According to ωB97X-D3(BJ), the SiH2I2 + (CH3)3CNH2 → SiH2INHC(CH3)3 + HI TS (protolysis, gas phase) (reaction path with 2S+1 = 1) has a Si-I distance (breaking bond) of 3.75 angstrom, a MBO of the breaking Si–I bond of 0.06, a H-N distance (breaking bond) of 1.49 angstrom, a MBO of the breaking H–N bond of 0.21, a Si-N distance (forming bond) of 1.76 angstrom and a Mayer bond order of the developing silicon–nitrogen bond of 1.01.
At the ωB97X-D3(BJ) level, the transition state of the gas-phase ligand exchange NbI5 + SiH2Cl2 → NbHI4 + SiHCl2I (singlet path) shows a Si-I distance (forming bond) of 2.60 angstrom and a Mayer bond order of the developing silicon–iodine bond of 0.76.